DFT results

[optB88-vdW//rev-vdW-DF2] reaction Ni(CH2CHCH2)(Cp)* → Ni(Cp)* + CH2CHCH2* on Ni-terminated δ-Ni2Si(100) (axes b < a < c) precovered with 4.8 I per nm², surface cell area 1.05 nm² (remark: the same calculation in rev-vdW-DF2 missed its lab check on clean surfaces' barriers; a lower path may have been missed; DFT didn't follow the whole path): activation barrier from the adsorbed reactant = 1.21 eV, energy of the transition state relative to the gas-phase reactant = 0.16 eV
[DFT (r2SCAN)] amorphous In-Ga oxide (In:Ga = 1:2), O atom (bonded to 2 In and 1 Ga; 3.72 Å from the defect) at an O vacancy (charge 0; the missing O was bonded to 1 In and 2 Ga; nearest metals In at 1.7 Å, Ga at 1.8 Å, Ga at 2.8 Å, Ga at 3.1 Å and In at 3.3 Å) (remark: not checked against measurements; a learned potential made the glass; includes a lasting rearrangement of the glass; with the core hole its sign may differ): initial-state O 1s binding-energy shift (relative to its element's mean in the defect-free film) = -0.15 eV, initial-state O 1s binding-energy shift (relative to the same atom without the defect) = -0.18 eV
[hybrid DFT (HSE06)] MgAl2O4 spinel, potassium substituting for magnesium (K_Mg): distance from the K atom to its nearest neighbour, O (charge +3) = 2.20 Å, displacement of the K atom from the lattice site (charge +3) = 0.01 Å, distance from the K atom to its nearest neighbour, O (charge +2) = 2.30 Å, displacement of the K atom from the lattice site (charge +2) = 0.55 Å, distance from the K atom to its nearest neighbour, O (charge +1) = 2.17 Å, displacement of the K atom from the lattice site (charge +1) = 0.15 Å
[ωB97X-D3(BJ)] gas-phase transition state leading from IrCl3 and SiH2Cl2 to the oxidative-addition product IrH(SiHCl2)Cl3, triplet PES, step 2/2: Si-H distance (bond that the reaction breaks) = 1.70 Å, Si-H Mayer bond order (bond that the reaction breaks) = 0.47, Ir-Si distance (bond that the reaction forms) = 2.35 Å, Ir-Si Mayer bond order (bond that the reaction forms) = 0.65, Ir-H distance (bond that the reaction forms) = 1.69 Å, Ir-H Mayer bond order (bond that the reaction forms) = 0.45
[HSE06 ΔSCF on r²SCAN geometries] amorphous In-Ga-Zn oxide (In:Ga:Zn = 3:1:1), In atom (with a share of the trapped electrons; neighbours O at 2.13, 2.24, 2.25, 2.26 and 2.31 Å; nearest metal In at 2.89 Å; 2.47 Å from the defect) at an O vacancy holding one H (charge -1; as H on metal; the missing O was bonded to 4 In; nearest metals In at 2.1 Å, In at 2.1 Å, In at 2.5 Å, In at 2.6 Å and In at 2.8 Å) (remark: not checked against measurements; a learned potential made the glass; it may ionize in a larger cell; metals trap two of the electrons, and in HSE06 such forms are almost never as stable as charge +1; without the cell's charged background, about 0.2 eV higher per unit of positive charge): core-level In 3d binding-energy shift (relative to its element's mean in the defect-free film) = -0.47 eV
[DFT-PBEsol] Mg/W co-substituted Pca2₁ ZrO2 (Mg on 6.25% of cation sites, W on 6.25% of cation sites), zero external stress, random alloy modelled by one Zr28Mg2W2O64 SQS (remark: not checked against measurements): mean optical permittivity = 5.56
[r²SCAN+rVV10 on rev-vdW-DF2 geometries] clean Pt(111), ordered monolayer of the phosphonic acid C18H39O3P (R-PO(OH)2 → RPO3H* + ½ H2, R = octadecyl) (remark: not checked against measurements; a small difference, which magnifies errors): reaction energy per added molecule (on going from 3.75 to 4.28 per nm², negative if favourable) = -1.2 eV
[hybrid DFT (HSE06)] monoclinic indium gallium zinc oxide InGaZnO4 [P2/m, monoclinic], Tc on the Ga site, Ga and Zn ordered in rows, charge +1, spin 3/2, about Cs symmetry, nucleus: In with 6 O at 2.13 to 2.23 Å, 3.66 Å from the atom with the most spin, mean of 2 alike (remark: the isotropic part lacks core polarization): isotropic ¹¹⁵In hyperfine coupling a = 19.1 MHz, axial ¹¹⁵In hyperfine coupling b (A∥ = a + 2b) = 1.32 MHz